First-principles data

* an O vacancy with added 2 F near the interface of SiO2 on the polar faces of GaN, 1.4 Å into the amorphous SiO2 from interface 2, the N face, (000-1), of GaN against SiO2: HSE06 (remark: one site in one model; includes a wider rearrangement of the stack; not checked against measurements) binding energy (positive if bound) relative to 2 separate atoms of interstitial F 4.2 Å into the amorphous SiO2 (Fermi level at the VBM of GaN) 2.70 eV, binding energy (positive if bound) relative to 2 separate atoms of interstitial F 4.2 Å into the amorphous SiO2 (Fermi level at mid-gap of GaN) 2.70 eV